DFT results

Y3VPd12 in P4/mmm, neutral Pd vacancy (site 5 of 5), 32-atom cell, from the pure elements by BEEF-vdW (remark: doubtful: it includes the strain energy of another functional's geometry) => defect formation energy 1.53 eV
InAl2N3 in Cc, no. 9, neutral N vacancy (VN) (site 1 of 3), 36-atom host supercell, chemical potentials taken from the elemental phases by PET-OMat-S (machine-learned potential) => defect formation energy 2.43 eV
Ba2CaPt7B2 in C2/m, no. 12, neutral antisite Pt on the Ba sublattice (PtBa), 36-atom host supercell, chemical potentials taken from the elemental phases by rev-vdW-DF2 (remark: doubtful: it includes the strain energy of another functional's geometry) => defect formation energy 2.83 eV
LuH2O2Cl in P21/m, neutral Cl vacancy, 24-atom cell, from the pure elements by HSE06 => defect formation energy 4.43 eV